crystal	system	theory	remark	result
Si on Al's site in a stack of amorphous Al2O3 between Mo(110) electrodes with 6.2 more O per nm²	9.3 Å from the electrode's outer plane at interface 2, in the amorphous Al2O3, at a site bonded to 4 O, 8.9×10¹³ per cm²	r²SCAN	one site in one model	charge state at the electrode's Fermi level 1 e; number of Bader electrons that the electrode gains from the defect 0.46; Bader charge of the Si atom 3.32 e; length of the Si atom's shortest bond, to O 1.600 Å
Al on Hf's site in a stack of amorphous HfO2 and amorphous SiO2 between TiN(001) electrodes with 1.7 more O per nm²	5.8 Å from the electrode's outer plane at interface 1 (with the amorphous HfO2), in the amorphous HfO2, at a site bonded to 7 O, 8.6×10¹³ per cm²	HSE06	one site in one model; the charge is unsure	charge state at the electrode's Fermi level -1 e
substitutional Y_Hf in a Mo(110)/m-HfO₂(010)/Mo(110) stack with 5.6 excess O atoms per nm²	10.5 Å from the electrode's outer plane at interface 2, in the monoclinic HfO2, at a site bonded to 7 O, 9.4×10¹³ per cm²	r²SCAN	one site in one model	charge state at the electrode's Fermi level -1 e; number of Bader electrons that the electrode gains from the defect -0.38; Bader charge of the Y atom 2.24 e; length of the Y atom's shortest bond, to O 2.160 Å